VLaN3 in P1, no. 1 was studied in DFT-r2SCAN, where its nearest-neighbour N–N distance equals 1.41 Å, its nearest-neighbour bond length d(V–N) equals 1.71 Å and its nearest-neighbour bond length d(La–N) equals 2.50 Å.